First-principles data

r²SCAN predicts that YZnSn [P63/mmc] has an interband ε2 (0.5 eV) of 3.0, an interband ε2 (0.75 eV) of 9.5, an interband ε2 (1 eV) of 18, an interband ε2 (1.25 eV) of 24, an interband ε2 (1.5 eV) of 27 and an interband ε2 (2 eV) of 26.

r²SCAN predicts that SrIrO3 [C2/c] has an interband ε2 (0.5 eV) of 4.0, an interband ε2 (0.75 eV) of 0.16, an interband ε2 (1 eV) of 0.05, an interband ε2 (1.25 eV) of 0.16, an interband ε2 (1.5 eV) of 0.18 and an interband ε2 (2 eV) of 0.12.

r²SCAN predicts that ordered W0.5Mo0.5B [#38] has an interband ε2 (0.5 eV) of 35, an interband ε2 (0.75 eV) of 39, an interband ε2 (1 eV) of 39, an interband ε2 (1.25 eV) of 27, an interband ε2 (1.5 eV) of 34 and an interband ε2 (2 eV) of 20.

r²SCAN predicts that NS2Sc6 [#14] has an interband ε2 (3 eV) of 6.9 and an interband ε2 (5 eV) of 7.0.